Crystal, Space group, Case, Method, Remark, Result
InAl3P4, P-43m, "calcium substituting for indium (CaIn), ordered phase of the alloy", r²SCAN, -, number of unpaired electrons per defect of charge 0 1; number of unpaired electrons per defect of charge -1 0.0
amorphous indium gallium zinc oxide with an atomic ratio of In:Ga:Zn = 1:3:2, -, "Ga atom (bonded to 4 O; 3.13 Å from the defect) at interstitial H (charge -1; as H on metal; nearest metals Ga at 1.8 Å, Zn at 1.8 Å, Zn at 2.8 Å, In at 2.9 Å and Ga at 3.1 Å)", LAK on r2SCAN geometries, such values missed their lab check; a learned potential made the glass; usually not the lowest form at this charge, ⁷¹Ga C_Q -17.5 MHz
oxygen-doped 2H-MoTe2 (P63/mmc) at a doping level of 2.6×10²⁰ atoms/cm³ (1% Te-site substitution), -, "bulk layered material, ordered neutral dopants, lattice constants fixed at pristine r2SCAN+rVV10 values, SOC neglected", r2SCAN on r2SCAN+rVV10 geometries, not checked against measurements, "doping-induced valence band edge shift (aligned at the host cores) 0.034 eV; remaining spectral weight at the top of the valence band 95 %; O contribution to the valence band maximum 1.0 %; shift of the conduction band minimum on doping, referenced to the host atomic cores 0.021 eV; remaining spectral weight at the bottom of the conduction band 96 %; O character at the bottom of the conduction band 0.2 %"
cyclo[CH2CH2CH2CH2CH2] adsorbed on Sc/Si-terminated ScSi(010) (axes c < a < b), -, -, rev-vdW-DF2, -, longest carbon-carbon bond length in the adsorbate 1.55 Å
ruthenium monoaluminide, Pm-3m, "H_i-O_i defect pair, CsCl-type, 108 sites, 3.12 Å separation, no host atom shared as a neighbour, H surrounded by 2 Ru and 2 Al, O by 2 Al and 3 Ru", r²SCAN, -, change in relaxation volume upon pair formation 0.1 Å^3; largest shift in position of any host atom 0.32 Å; partial charge on hydrogen from Bader analysis -0.52 e; minimum H-Ru distance 1.68 Å; partial charge on oxygen from Bader analysis -1.42 e; minimum O-Al distance 1.81 Å
a-In-Zn-O (cation ratio In:Zn = 5:1), -, "O atom (bonded to 2 In and 2 Zn; 3.31 Å from the defect) at an O vacancy (charge +2; the missing O was bonded to 2 In and 1 Zn; nearest metals Zn at 2.3 Å, In at 2.3 Å, In at 2.5 Å, Zn at 3.0 Å and Zn at 3.1 Å)", r²SCAN, "not checked against measurements; a learned potential made the glass; without the cell's charged background, about 0.2 eV higher per unit of positive charge; with the core hole its sign may differ", "ΔE_B(O 1s, initial state) with respect to the pristine-film O average 0.14 eV; initial-state contribution to the O 1s binding energy shift, referenced to the same atom with no defect present 0.38 eV"
a-In-Zn-O (cation ratio In:Zn = 1:2), -, "O atom (bonded to 2 In and 2 Zn at 1.99 to 2.16 Å) (the lower in coupling of 2 such), defect-free, melt-quenched sample 3", r2SCAN with semicore states, such values missed their lab check; a learned potential made the glass, NQCC C_Q for ¹⁷O 1.28 MHz
niobium trialuminide, I4/mmm, "D0₂₂, uniaxial tension along [001], other stresses relaxed", r²SCAN, -, E_strain at tensile strain ε = 15% 240.3 meV/atom
gaseous SeH(NEt2)⁺, -, "doublet, cation of: (diethylamido)hydridoselenium", ωB97X-D3(BJ), the ion is at best metastable, Se Hirshfeld charge 0.38 e; Hirshfeld partial charge on the terminal hydrogen bound to the central selenium 0.10 e; net Hirshfeld charge on the diethylamide ligand 0.53 e; Hirshfeld spin population on the Se atom 0.37; Hirshfeld spin population ρ_spin of the single-atom H substituent on the central Se 0.01; Hirshfeld spin population on the NEt2 ligand 0.62
amorphous InGaZnO4 with 6.9 OH per nm², -, "band of the bend of OH bonded to two Zn (mixed with the twist of SiH2 bonded to two O; the higher in wavenumber of 2 such; one mode per cell) at the reacting site after the step O-H* + O-SiH2(NEt2)* → (O)2SiH2* + HNEt2 (earlier: SiH2(NEt2)2 binds at O-H and loses NEt2 as HNEt2), 1.2 nm² cell", PBEsol, "not checked against measurements; one small patch, and a learned potential made the glass; the product may have lower forms", absolute IR intensity A per cell (E-field perpendicular to the surface) 5.0 km/mol
zinc(II) oxide, -, "sodium–vacancy complex (NaZn–VO), charge 0, spin 1/2, about Cs symmetry, nucleus: O with 4 Zn at 1.93 to 2.01 Å, 4.6 Å from the atom with the most spin", PBEsol on HSE06 geometries, this charge is never the stable one, isotropic ¹⁷O hyperfine constant A_iso -12.7 MHz; ¹⁷O anisotropic HFCC A_aniso (A∥ = A_iso + 2A_aniso) -3.55 MHz; nuclear quadrupole coupling constant of ¹⁷O -1.02 MHz; ∫(ρ↑ − ρ↓) dV over the atom's Voronoi cell 0.023 electrons
scandium trialuminide, Pm-3m, "freestanding 1.3-nm-thick (110)-oriented thin film, thickness 9 atomic layers, two Al-terminated surfaces, plus an ordered top-side O adlayer, areal density 4.2 at./nm², T = 300 K, I ∥ [001]", r²SCAN, not checked against measurements, "ballistic Landauer conductance per width 7.71 G₀/nm; specific ballistic conductance G_b/A 0.459 ×10¹⁵ S/m²; (G_bal/A)/(G_bal/A)_bulk 0.791; ratio of electrical conductivity to that of the bulk for a common constant relaxation time 0.456; G_bal/G_bal,clean along the same crystal direction 0.745"
a-In-Ga-O (cation ratio In:Ga = 2:1), -, "O atom (bonded to 3 In and 1 Ga; 2.94 Å from the defect) at interstitial H (charge +1; as a hydroxyl; nearest metals In at 2.6 Å, In at 2.6 Å, In at 2.8 Å, Ga at 2.8 Å and Ga at 3.0 Å)", r²SCAN, "not checked against measurements; a learned potential made the glass; without the cell's charged background, about 0.2 eV higher per unit of positive charge; with the core hole its sign may differ", "ΔE_B(O 1s, initial state) with respect to the pristine-film O average 0.74 eV; initial-state contribution to the O 1s binding energy shift, referenced to the same atom with no defect present -0.15 eV"
calcium difluoride, Fm-3m, "copper hopping between interstitial positions, path: the lowest for long-range travel, charge +2", HSE06, not checked against measurements, migration energy 1.89 eV
amorphous In2O3 (a-In2O3), -, "O atom (bonded to 3 In; 3.30 Å from the defect) at an O vacancy holding two H (charge +2; as one H on metal and a hydroxyl; the missing O was bonded to 3 In; nearest metals In at 2.2 Å, In at 2.3 Å, In at 2.4 Å, In at 3.2 Å and In at 3.2 Å)", r²SCAN, such values missed their lab check; a learned potential made the glass, NQCC C_Q for ¹⁷O 3.82 MHz; electric field gradient asymmetry parameter 0.18
a-Ga-Zn-O (cation ratio Ga:Zn = 1:1), -, "O atom (bonded to 2 Ga and 1 Zn; 3.50 Å from the defect) at an O vacancy (charge +2; the missing O was bonded to 1 Ga and 3 Zn; nearest metals Ga at 2.1 Å, Zn at 2.2 Å, Zn at 2.3 Å, Zn at 2.4 Å and Zn at 3.7 Å)", HSE06 on r2SCAN geometries, "such values missed their lab check; a learned potential made the glass; the sign means little, as η is near 1", NQCC C_Q for ¹⁷O -4.12 MHz